First-principles data

WRuO4 (Cmmm), (100) surface, 10.1 Å film by r2SCAN (remark: doubtful: it includes the strain energy of another functional's geometry) => surface energy 1.77 J/m2